{"formula": "elementary step NCCN* + * → CCN* + N* on Rh(111)", "xc": "harmonic transition-state theory on r²SCAN+rVV10//rev-vdW-DF2", "remark": "the same calculation in rev-vdW-DF2 missed its lab check on barriers; the slab's lower magnetic state isn't used", "log₁₀ of the forward rate constant kf (s⁻¹) at 200 °C": 5.1, "log₁₀ of the forward rate constant kf (s⁻¹) at 300 °C": 6.5, "log₁₀ of the forward rate constant kf (s⁻¹) at 400 °C": 7.4, "log₁₀(k_−1/s⁻¹), reverse step, per site with θ = 1 for each reacting adsorbate, T = 300 °C": -3.2}
{"formula": "the gas-phase dissociative electron attachment e⁻ + Ti(GeH3)Cl3 → Ti(GeH3)Cl2⁻ + Cl", "xc": "r²SCAN-D4//ωB97X-D3(BJ)", "remark": "not checked against measurements", "thermochemical reaction threshold ΔE(0 K) [eV]": 2.31}
{"formula": "reaction cymene* → cyclo[C(CH(CH2)(CH3))CHCHC(CH3)CHCH]* + H* on Ru(10-15)", "case": "cymene: p-cymene", "xc": "harmonic transition-state theory on optB88-vdW//rev-vdW-DF2", "remark": "the same calculation in rev-vdW-DF2 missed its lab check on barriers", "log₁₀ of the forward rate constant kf (s⁻¹) at 200 °C": 9.3, "log₁₀ of the forward rate constant kf (s⁻¹) at 300 °C": 10.0, "log₁₀ of the forward rate constant kf (s⁻¹) at 400 °C": 10.5, "log₁₀(k_−1/s⁻¹), reverse step, per site with θ = 1 for each reacting adsorbate, T = 300 °C": 5.6, "log10 of the reactive sticking coefficient at 300 °C": 0.0}
{"formula": "potassium rhodium phosphide KRh₂P₂", "sg": "I4/mmm, tetragonal", "case": "r2SCAN lattice parameters and atomic positions", "xc": "LAK + Boltzmann transport with a constant relaxation time", "remark": "the same calculation in r2SCAN missed its lab check on Hall coefficients for a constant mean free path; a component's sign depends on the scattering that is assumed; so anisotropic that a polycrystal's value can lie far from the mean; numerically unsure, as it hardly conducts in one direction", "ordinary RH (B ∥ a, B → 0, 295 K) [×10⁻¹⁰ m³/C]": 1.85, "ordinary weak-field Hall coefficient at 295 K with the field along the c axis (negative for electron-like carriers) [×10⁻¹⁰ m³/C]": -5.08, "directionally averaged low-field Hall coefficient R0 at T = 295 K [×10⁻¹⁰ m³/C]": -0.458}